Ca2Pd4AlSn3 (#115), 119Sn Mössbauer spectrum
functional: r2SCAN meta-GGA
⟨δ⟩ relative to CaSnO3 or SnO2: 1.75 mm/s

La2ScAg3Sn4 (P-4m2), 119Sn Mössbauer spectrum
functional: r2SCAN meta-GGA
⟨δ⟩ relative to CaSnO3 or SnO2: 1.91 mm/s

Ca3Sn2N2 (#11), 119Sn Mössbauer spectrum
functional: r2SCAN meta-GGA
⟨δ⟩ relative to CaSnO3 or SnO2: 2.11 mm/s

TbNb6Sn6 (#191), 119Sn Mössbauer spectrum
functional: r2SCAN meta-GGA
⟨δ⟩ relative to CaSnO3 or SnO2: 1.80 mm/s

Ba2Ag4GaSn3 (#115), 119Sn Mössbauer spectrum
functional: r2SCAN meta-GGA
⟨δ⟩ relative to CaSnO3 or SnO2: 2.04 mm/s

SrCaSn2S4 (#10), 119Sn Mössbauer spectrum
functional: r2SCAN+rVV10
⟨δ⟩ relative to CaSnO3 or SnO2: 4.12 mm/s

ScMn6Sn4Ge2 (#38), 119Sn Mössbauer spectrum
functional: r2SCAN meta-GGA
⟨δ⟩ relative to CaSnO3 or SnO2: 1.81 mm/s

Rh2AgSn4 (#166), 119Sn Mössbauer spectrum
functional: r2SCAN meta-GGA
⟨δ⟩ relative to CaSnO3 or SnO2: 1.89 mm/s

Ti5NiSn2 (#6), 119Sn Mössbauer spectrum
functional: r2SCAN meta-GGA
⟨δ⟩ relative to CaSnO3 or SnO2: 1.56 mm/s

Mg2In3Sn3 (Pmmm), 119Sn Mössbauer spectrum
functional: r2SCAN meta-GGA
⟨δ⟩ relative to CaSnO3 or SnO2: 2.67 mm/s

La2Cu2Sn3 (#63), 119Sn Mössbauer spectrum
functional: r2SCAN meta-GGA
⟨δ⟩ relative to CaSnO3 or SnO2: 1.85 mm/s

Ba2Rh3PdSn4 (#115), 119Sn Mössbauer spectrum
functional: r2SCAN meta-GGA
⟨δ⟩ relative to CaSnO3 or SnO2: 1.85 mm/s

Sr2Pd2Sn3 (#12), 119Sn Mössbauer spectrum
functional: r2SCAN meta-GGA
⟨δ⟩ relative to CaSnO3 or SnO2: 1.99 mm/s

HgSn2Br4 (#9), 119Sn Mössbauer spectrum
functional: r2SCAN+rVV10
⟨δ⟩ relative to CaSnO3 or SnO2: 3.99 mm/s

BiSn4Se7 (#8), 119Sn Mössbauer spectrum
functional: r2SCAN+rVV10
⟨δ⟩ relative to CaSnO3 or SnO2: 2.80 mm/s

Y2IrSn6 (#65), 119Sn Mössbauer spectrum
functional: r2SCAN meta-GGA
⟨δ⟩ relative to CaSnO3 or SnO2: 2.03 mm/s